First-principles data

crystal  space group  case  functional  surface energy [J/m2]
B2 iron rhodium(110) surface  -  10.5 Å thin film  PET-OMat-S (machine-learned potential)  1.9
InScN₂(112̄0) surface  P3m1, No. 156  7.1 Å thin film  MACE-MPA-0+D3(BJ) (machine-learned potential)  1.7